Simulation summary

Se11Te (space group C2) (+1.2% biaxial strain in the (001) plane) was studied in PBE+D3(BJ), where its a-axis length equals 14.32 Å, its cell length b equals 8.238 Å, its lattice constant c equals 5.171 Å, its mass per unit volume equals 5.425 g/cc, its mean NN distance equals 2.458 Å and its minimum first-shell coordination distance d_min of Se equals 2.432 Å.